[r²SCAN+rVV10] clean Cu(111), full inhibitor layer of hexamethyldisilazane (bound by SiMe3(NHSiMe3) → Si2C6H18N* + ½ H2), 1.48 nm² surface unit cell, packing density 2.7 molecules/nm² (remark: the full layer is unfavourable at 200 °C and 100 Pa; this layer may not form): mean C-Cu bond length to the surface = 2.22 Å, mean Q_Bader of a molecule's largest adsorbed fragment = -0.38 e, change in surface dipole moment per simulation cell from the uninhibited surface (positive when its positive end faces outward) = 0.97 e Å